{"compound": "AgSbGa2S5", "system": "two-dimensional (2D) nanosheet", "method": "DFT (PBEsol)", "remark": "doubtful", "work function Φ [eV]": 3.99}
{"compound": "Mg5VO6", "space_group": "C2/m, #12", "system": "(010) surface plane, 13.4 Å thick film", "method": "LDA+U", "work function Φ [eV]": 2.75}
{"compound": "ScAu2Zn", "space_group": "Fm-3m", "system": "(110) surface, 6.9 Å film", "method": "r2SCAN meta-GGA", "work function Φ [eV]": 3.96}
{"compound": "Ni3In", "space_group": "P63/mmc", "system": "(0001) surface, 4.2 Å film", "method": "HSE06 hybrid DFT", "remark": "doubtful", "work function Φ [eV]": 4.24}